| compound | symmetry | method | remark | energy of mixing from H5As3O10 and H5P3O10 in the P-1 structure [meV/atom] |
|---|---|---|---|---|
| H5AsP2O10 | P-1 | PBEsol+D3(BJ) | doubtful: it includes the strain energy of another functional's geometry | -42.16 |